Within DFT-PBEsol, interstitial H at the coincidence interface of tetragonal MoSi2(110) with Ti(0001) (interfacial solute density of one atom per 0.71 nm², 4:9 surface cells in coincidence at 0.1°, titanium layer strained by 2.8% and 2.5%) (remark: not checked against measurements; an idealized interface, with no sites tried inside the Ti) is found to have a segregation energy of the most favorable segregation site, with respect to an interstitial site in bulk MoSi₂ (negative for binding) of -1.77 eV. the O interstitial at the coincidence-lattice interface between tetragonal MoSi₂(110) and Si-terminated 3C-SiC(111) (area per solute 0.71 nm², supercell with 4:9 surface cells, rotation angle 0.1°, in-plane strains in SiC of -2% and -2.3%) was studied in RPBE (remark: not checked against measurements; an idealized interface, with no sites tried inside the SiC), where its segregation energy of the most favorable segregation site, with respect to an interstitial site in bulk MoSi₂ (negative for binding) equals -4.13 eV. Within DFT-PBEsol, interstitial C at the coincidence interface of tetragonal MoSi2(110) with N-terminated wurtzite AlN(000-1) (area per solute 0.71 nm², supercell with 4:9 surface cells, rotation angle 0.1°, in-plane strains in AlN of -2.8% and -3.1%) (remark: not checked against measurements; an idealized interface, with no sites tried inside the AlN) is found to have a segregation energy of the most favorable segregation site, with respect to an interstitial site in bulk MoSi₂ (negative for binding) of -3.37 eV. Within DFT-PBEsol, C11b-MoSi₂ (112)[11̄0] STGB with interstitial O (1 solute atom per 0.82 nm²) (remark: not checked against measurements) is found to have a segregation energy of the most favorable segregation site, with respect to an interstitial site in bulk MoSi₂ (negative for binding) of -1.56 eV. interstitial H at the coincidence interface of tetragonal MoSi2(110) with two sheets of graphene (solute density one per 0.71 nm², 4:13 coincidence cell, 13.9° rotation, graphene strained by 2.1% and 1.8%) was studied in r²SCAN+rVV10 (remark: not checked against measurements; an idealized interface, with no sites tried inside the graphene), where its segregation energy of the most favorable segregation site, with respect to an interstitial site in bulk MoSi₂ (negative for binding) equals -1.28 eV. Within DFT-r2SCAN, interstitial O at the tetragonal MoSi₂(110)/Ti-terminated TiN(111) interface (preferred interstitial site, one solute in every 0.71 nm², 4:9 surface cells coincident, 0.1° twist, TiN lattice strained by 0.9% and 0.6%) (remark: not checked against measurements; an idealized interface, with no sites tried inside the TiN) is found to have a segregation energy relative to an interstitial site in bulk MoSi₂ (negative = favourable) of -3.95 eV. Within DFT-r2SCAN, interstitial F at the coincidence interface of tetragonal MoSi2(110) with Ta-terminated WC-type TaN(0001) (most stable interstitial site, one solute atom per 0.71 nm², matched at 4:9 surface cells, rotated by 0.1°, TaN strained by 2.8% and 2.5%) (remark: not checked against measurements; an idealized interface, with no sites tried inside the TaN) is found to have a segregation energy relative to an interstitial site in bulk MoSi₂ (negative = favourable) of -4.12 eV.